SnSi4C5 (P3m1, #156) by DFT (PBEsol) -> CBM effective mass 0.41 mₑ
Mg2CdZnS4 (I-42m, #121) by DFT (PBEsol) -> CBM effective mass 0.20 mₑ
KScSn2O6 (Amm2, #38), on the lattice of KScTi2O6 by mBJ -> CBM effective mass 0.36 mₑ
Sn3S5Se (P3m1) by r2SCAN+D3(BJ) -> CBM effective mass 0.38 mₑ
Ba3SrZr2O8 (Amm2), +1.5% uniaxial strain along [001] by mBJ (remark: doubtful) -> CBM effective mass 0.64 mₑ
Al5B2N7 (R3m, #160) by DFT (PBEsol) -> CBM effective mass 0.39 mₑ
InGaSe2, 2D slab, +1.5% biaxial strain in its plane by rev-vdW-DF2 -> CBM effective mass 0.15 mₑ
BaPbTi2O6 (Pm, #6), -0.5% biaxial strain in the (001) plane by DFT (PBEsol) -> CBM effective mass 0.74 mₑ
Mo4SSe7 (P3m1, #156), +1.6% biaxial strain in the (0001) plane by PBE+D3(BJ) -> CBM effective mass 0.68 mₑ
SnSi5C6 (P3m1, #156) by DFT (PBE) -> CBM effective mass 0.47 mₑ
SrPbTi2O6 (P4/mmm, #123), -2.4% biaxial strain in the (001) plane by DFT (r2SCAN) (remark: doubtful) -> CBM effective mass 0.65 mₑ
Zn2SSe (P3m1, #156), +3% uniaxial strain along [11-20] by DFT (PBEsol) -> CBM effective mass 0.13 mₑ
KLi2AuO2 (P1, #1) by vdW-DF-C09 (remark: doubtful: it relaxed to a cell whose proportions differ from the given one's by over 8%) -> CBM effective mass 1.05 mₑ
AlH3 (R-3c, #167), +2% uniaxial strain along [0001] by DFT (PBE) -> CBM effective mass 0.30 mₑ
Ba3AlPO7 (P63mc) by TPSS -> CBM effective mass 0.52 mₑ
Cd3STe2 (Cm), -2.4% biaxial strain in the (001) plane by DFT (r2SCAN) -> CBM effective mass 0.10 mₑ
Ga2Al3As5 (R3m, #160) by DFT (r2SCAN) -> CBM effective mass 0.10 mₑ
Zn2SeTe (P3m1, #156) by DFT (PBEsol) -> CBM effective mass 0.09 mₑ
YSc2In3N6 (C2/m, #12), +1.5% biaxial strain in the (010) plane, other dimensions held by PW91 -> CBM effective mass 0.20 mₑ
Zr3SiO8 (P4/mmm, #123) by DFT (r2SCAN) -> CBM effective mass 0.34 mₑ
LuGaO3 (C2/m) by DFT (PBEsol) -> CBM effective mass 0.34 mₑ
Sr2HfSnO6 (I4/m) by DFT (r2SCAN) -> CBM effective mass 0.39 mₑ
Ti2SnO6 (C2), +2% biaxial strain in the (001) plane, other dimensions held by DFT (r2SCAN) -> CBM effective mass 1.94 mₑ
PbCdSeTe (P3m1, #156) by DFT (LDA) -> CBM effective mass 0.16 mₑ